DFT results

CH3C(CH2)OH* → CH3C(CH)OH* + H* on Al/Cu-terminated η2-CuAl(001) (axes b < c < a) by r2SCAN+rVV10//rev-vdW-DF2 (remark: not checked against measurements) → energy of reaction with all species adsorbed separately 0.61 eV
reaction Ti(CH3)2Cp2* + H* → Ti(CH3)2(Cp)* + CpH* on Si-terminated C49-TiSi2(021) (axes a < c < b) by rev-vdW-DF2 (remark: this method puts whole depositions too far uphill) → energy of reaction with all species adsorbed separately -0.06 eV
the reaction AlH(N(CH3)3)* → Al(N(CH3)3)* + H* on Al-terminated NiAl(100) by optB88-vdW//rev-vdW-DF2 (remark: this method puts whole depositions too far uphill) → energy of reaction with all species adsorbed separately -0.40 eV
acac loss from adsorbed SiI2OC(CH3)(CHC(CH3)(O)), giving acac* + SiI2*, on Co/Si-terminated CoSi2(110), acac: acetylacetonate by rev-vdW-DF2 (remark: not checked against measurements; an adsorbate has partly split) → energy of reaction with all species adsorbed separately 0.04 eV
the reaction Hacac* → acac* + H* on Ni/Si-terminated NiSi(010) (axes b < a < c), Hacac: acetylacetone (enol), acac: acetylacetonate by rev-vdW-DF2 (remark: not checked against measurements) → energy of reaction with all species adsorbed separately -0.96 eV
the reaction N2* → 2 N* on Ir(100) by optB88-vdW//rev-vdW-DF2 (remark: not checked against measurements) → energy of reaction with all species adsorbed separately 0.44 eV
surface reaction CHCHCHCHCC(ads) + O(ads) → CCHCHCHCC(ads) + OH(ads) on Rh(100) by rev-vdW-DF2 (remark: not checked against measurements) → energy of reaction with all species adsorbed separately -0.13 eV
reaction H2* + Cl* → HCl* + H* on Al/Ir-terminated IrAl(110) precovered with 7.8 Cl per nm², slab cell with a surface area of 1.02 nm² by rev-vdW-DF2 (remark: not checked against measurements; the layer rearranges into a higher form than its reference, and a lower one may exist) → energy of reaction with all species adsorbed separately -0.53 eV
Si(100)-(2×1) surface with every surface dimer terminated by one Cl per atom, etch step F(g) → F (on the site's own Si), with the surface's Si-Si (the named bond) parted (the first reaction of F• near the Si-Si back bond of (*Si)2SiCl2; once the site has reacted with 1 Cl2), 1.18 nm² slab cell by r2SCAN+rVV10 (remark: not checked against measurements; includes the strain of a crowded layer; its electronic state is in doubt) → product energy with respect to the separated reactants -4.61 eV
MoOCl4* → MoOCl3* + Cl* on Mo(110) precovered with 8.0 Cl/nm², slab cell with a surface area of 1.12 nm² by r2SCAN+rVV10//rev-vdW-DF2 (remark: this method puts whole depositions too far uphill; the layer rearranges into a higher form than its reference, and a lower one may exist; an adsorbed state may be short-lived) → energy of reaction with all species adsorbed separately 0.00 eV
Si0.5Ge0.5(100)-(2×1), with one F on each dimer atom, etch step (*Ge)(*GeF)(*Si)SiF + F(g) → (*GeF)(*Si)SiF2 + *Ge• (F• breaking the Si-Ge back bond, from the Si side), site with one Si atom initially bonded to one F (1.59 Å), one Si (2.36 Å) and two Ge (2.39, 2.47 Å), 1.22 nm² surface cell by r2SCAN+rVV10 (remark: not checked against measurements; its electronic state is in doubt; one random arrangement of the alloy) → product energy with respect to the separated reactants -3.85 eV
otherwise bare GaAs(110), reaction Cl* + H* → HCl(g) (recombinative desorption) at two top atoms that face each other across a trough (Ga-Cl and As-H), in-plane supercell area 1.35 nm² by r2SCAN+rVV10 (remark: not checked against measurements) → ΔE_rxn (separated products) 1.09 eV
CH3Br* → CH3* + Br* on the Si-terminated Mo5Si3(110) surface by optB88-vdW//rev-vdW-DF2 (remark: not checked against measurements) → energy of reaction with all species adsorbed separately -1.85 eV
H-terminated Ge(111) (one H per surface Ge atom), etch step (*Ge)3GeF + HF(g) + NH3(g) → (*Ge)2GeF2 + *GeH + NH3(g) (HF breaking the Ge-Ge back bond, with NH3 as the proton's relay), A_cell = 1.25 nm² by rev-vdW-DF2//r2SCAN+rVV10 (remark: not checked against measurements) → energy of the separated products relative to the separated reactants 0.34 eV
surface reaction Al(CH3CH(CH2)CH3)(C5H5)(ad) → Al(CH3CH(CH2)CH3)(ad) + C5H5(ad) on Al-terminated Ni2Al3 (10-11) by rev-vdW-DF2 (remark: this method puts whole depositions too far uphill) → energy of reaction with all species adsorbed separately -0.94 eV
amorphous Y2O3, reaction Y-O + HCl → Y-Cl + H-O of one molecule with one Y-O bond, at one 2.22 Å bond picked as typical, with the attacked Y bonded to 6 O, and the leaving O to 4 Y at angles of 104°, 106° and 135° to the bond by r2SCAN+rVV10 (remark: this method missed its lab check on reaction energies; a learned potential made the glass; other bonds change too; the search is unsure in glasses with a metal; the molecule falls apart with no barrier; the attacked bond doesn't fully break; counted from a lower form of the glass) → reaction energy ΔE referenced to the isolated molecule and the bare glass, negative if favorable -0.54 eV
Hf2Si2O5N2 glass, reaction Hf-N + H2 → Hf-H + H-N of one molecule with one Hf-N bond, for a single site chosen for its low-energy transition state, bond length 2.01 Å, the Hf under attack bound to 3 O and 2 N and the departing N to 4 Hf, Hf–N–Hf angles to the bond 96°, 103° and 151° by rev-vdW-DF2 on r2SCAN+rVV10 geometries (remark: the same calculation in r2SCAN+rVV10 missed its lab check on reaction energies; a learned potential made the glass; other bonds change too; the search is unsure in glasses with a metal; the attacked bond doesn't fully break) → reaction energy ΔE referenced to the isolated molecule and the bare glass, negative if favorable -0.12 eV
CuCl* → Cu* + Cl* on θ-CuAl2(001) (Al-terminated) with 5.5 Cu/nm² preadsorbed, slab cell with a surface area of 1.46 nm² by r2SCAN+rVV10//rev-vdW-DF2 (remark: this method puts whole depositions too far uphill; an adsorbed state may be short-lived; the surface itself rearranges; the layer has a lower arrangement that the search missed) → energy of reaction with all species adsorbed separately -0.20 eV
the reaction AlHF* → AlH* + F* on Al/Ru-terminated RuAl(110) by r2SCAN+rVV10//rev-vdW-DF2 (remark: this method puts whole depositions too far uphill; the slab's lower magnetic state isn't used) → energy of reaction with all species adsorbed separately 1.51 eV
Ru(0001) whose terrace holds 4.0 O atoms per nm², etch step *RuO3 + *O → RuO4(g) (the Ru is an adatom, and takes O from the terrace), 1.01 nm² slab cell by rev-vdW-DF2//r2SCAN+rVV10 (remark: not checked against measurements; other bonds change too) → reaction energy including product desorption 4.52 eV, reaction energy excluding product desorption 0.76 eV, desorption energy of the gaseous reaction product 3.76 eV, energy cost of releasing the gaseous product from its lowest adsorbed form found 3.97 eV
reaction Al(CH3)* → Al* + CH3* on Al-terminated γ-TiAl(110) precovered with 15.3 Al per nm², slab cell with a surface area of 1.37 nm² by RPBE//rev-vdW-DF2 (remark: this method puts whole depositions too far uphill) → energy of reaction with all species adsorbed separately -0.05 eV
Ta(CO)3* → Ta(CO)2* + CO* on TaN(10-11) (ε phase, N-term.) by optB88-vdW//rev-vdW-DF2 (remark: this method puts whole depositions too far uphill) → energy of reaction with all species adsorbed separately -0.05 eV
TiSi2O6 glass, reaction Ti-O + NH3 → Ti-NH2 + H-O of one molecule with one Ti-O bond, attack at Ti 6-fold coordinated by O, leaving O 3-fold coordinated by Ti at 92° and 98° to the reacting bond, one 2.18 Å bond chosen for low product energy by PBE0-D3(BJ) on r2SCAN+rVV10 geometries (remark: the same calculation in r2SCAN+rVV10 missed its lab check on reaction energies; a learned potential made the glass; other bonds change too; the search is unsure in glasses with a metal) → reaction energy ΔE referenced to the isolated molecule and the bare glass, negative if favorable -1.09 eV
bare Ti(0001), reaction AlMe3 → AlMe2* + Me* (dissociative adsorption), 1.19 nm² cell by rev-vdW-DF2//r2SCAN+rVV10 (remark: not checked against measurements; its electronic state is in doubt; other bonds change too; r2SCAN+rVV10's magnetism here may be an artefact) → E_rxn (product vs. separated reactants) -3.53 eV